formula & symmetry & system & theory & result & observed \\
\hline
EuMg$_2$Bi$_2$ & #164 & U: 5, valence: 2 & r2SCAN+U, with Eu²⁺ and U = 5 eV & position of the highest occupied 4f level (r2SCAN+U) -1.9 eV; lowest-lying empty 4f level position calculated with r2SCAN + Hubbard U 8.5 eV & - \\
Be$_3$Ti$_3$N$_5$ & #160 & - & r2SCAN & ΔE$_f$ -1.5 eV/atom & - \\
TaO$_2$Te & #11 & - & r2SCAN & ΔE$_f$ -2.2 eV/atom & - \\
KAu$_2$AsP$_2$ & #15 & - & r2SCAN+rVV10 & atomic volume 22 Å³/atom & - \\
CoIr$_5$ & #129 & - & r2SCAN & maximum local magnetic moment 2.10 μB; J$_s$ 0.00 T; unsigned degree of spin polarisation at E$_F$ 0.0 %; energy gain of the FM state over the most stable alternative spin configuration -14 meV per magnetic atom & - \\
HfNbN$_2$ & #166 & - & r2SCAN & bulk modulus 294 GPa & - \\
CsK$_2$ScV$_2$O$_8$ & #164 & - & r2SCAN+rVV10 & atomic volume 16 Å³/atom & - \\
MnRuBr$_6$ & #149 & - & r2SCAN+U+rVV10 & atomic volume 27 Å³/atom & - \\
Cl6 Cs1 Mg1 Y1 & P312 & - & r2SCAN & ΔE$_f$ -2.4 eV/atom & - \\
Au1 Gd3 N1 & Pm$\bar{3}$m & - & r2SCAN & density 10.23 g/cm^3; formation energy ΔE$_{cp}$ relative to the most competing phases 66 meV atom⁻¹; cohesive energy 5.07 eV/atom; DOS at the Fermi level 0.51 per eV per atom & - \\
SnP2Se6 & R3 & - & DD-RSH-CAM with spin-orbit coupling & calculated band gap 1.5 eV & - \\
Re$_4$As$_6$S$_3$ & #160 & - & HSE06 & calculated band gap 0.2 eV & - \\
KCaBr$_3$ & #62 & - & r2SCAN+rVV10 & ΔE$_f$ -2.2 eV/atom & - \\
CsNbO3 & P-1 & - & r2SCAN & bulk modulus 29 GPa & - \\
Li$_4$BiSe$_2$I$_3$ & #166 & - & HSE06 & calculated smallest direct gap 1.78 eV & - \\
Cs$_2$CuFeO$_4$ & #82 & - & r2SCAN+rVV10 & maximum local magnetic moment 2.88 μB; J$_s$ 0.25 T; unsigned degree of spin polarisation at E$_F$ 100 %; energy gain of the FM state over the most stable alternative spin configuration 146 meV per magnetic atom & - \\
CsFe$_2$O$_3$F & #182 & - & r2SCAN & density 3.88 g/cm^3; formation energy ΔE$_{cp}$ relative to the most competing phases 78 meV atom⁻¹; cohesive energy 4.72 eV/atom & - \\
Li2LuTl & Fm-3m & - & r2SCAN & ΔE$_f$ -0.2 eV/atom & - \\
Rb$_2$ScBr$_3$Cl$_2$ & #42 & - & PBE & magnetic moment per atom 0.0 μ_B/atom & - \\
Ba$_2$NiTcO$_6$ & #186 & - & r2SCAN & ΔE$_f$ -2.2 eV/atom & - \\
Pt$_3$Tl & #221 & - & r2SCAN & magnetic moment per atom 0.0 μ_B/atom & - \\
Rb$_2$TlPdCl$_5$ & #65 & - & r2SCAN & density 3.98 g/cm^3; formation energy ΔE$_{cp}$ relative to the most competing phases 28 meV atom⁻¹; cohesive energy 3.08 eV/atom & - \\
CaYFe$_2$Ni$_2$Ge$_2$Si$_2$ & #115 & - & r2SCAN & bulk modulus 106 GPa & - \\
BaAgSn & #194 & - & r2SCAN & bulk modulus 38 GPa & - \\
Na$_2$PtSe$_2$ & #12 & - & r2SCAN+rVV10 & frequency of the softest optical mode at the Brillouin-zone center 77 cm⁻¹; ω$_{max}$(Γ) without LO-TO splitting 235 cm⁻¹ & - \\
MoNi & P4/mmm & - & r2SCAN & ΔE$_f$ 0.1 eV/atom & - \\
CaO$_2$ & #62 & - & HSE06 & calculated band gap 4.7 eV & - \\
AcHCl$_2$ & #194 & - & HSE06 & calculated band gap 5.8 eV & - \\
KAg$_2$F$_2$ & #166 & - & r2SCAN & ΔE$_f$ -1.6 eV/atom & - \\
TlI-type AgCl & #63 & - & PBE & density 5.55 g/cm^3; cohesive energy 2.39 eV/atom & AgCl (NaCl type, Fm-3m): cohesive energy = 127.5 kcal/mol, or 2.764 eV per atom; AgCl (cerargyrite, Fm-3m): density = 5.56 g/cm³ (given as specific gravity) \\
D019 Ti$_3$Ga & - & - & PBE & density 5.41 g/cm^3; formation energy ΔE$_{cp}$ relative to the most competing phases -19 meV atom⁻¹; cohesive energy 4.94 eV/atom; DOS at the Fermi level 0.70 per eV per atom & - \\
WF$_4$ & #139 & - & r2SCAN+U & ΔE$_f$ -2.6 eV/atom & - \\